compound & space group & method & result \\
\hline
Zn3Au9Sr & C2/m & r²SCAN & imaginary part of the dielectric constant due to interband transitions at 0.5 eV 102; imaginary part of the dielectric constant due to interband transitions at 0.75 eV 59; imaginary part of the dielectric constant due to interband transitions at 1 eV 41; imaginary part of the dielectric constant due to interband transitions at 1.25 eV 31; imaginary part of the dielectric constant due to interband transitions at 1.5 eV 24; imaginary part of the dielectric constant due to interband transitions at 2 eV 13 \\
In12ScY3 & P4/mmm & r²SCAN & perceptual lightness L* 88; a* coordinate in CIELAB color space 0.00; b* 4; colour coordinate C* (CIELAB) 4 \\
AgB2O4 & I-42d & r²SCAN & electron effective mass 12.00 m0 \\
PdLa3Ge3 & Imm2 & r²SCAN & K0 70 GPa \\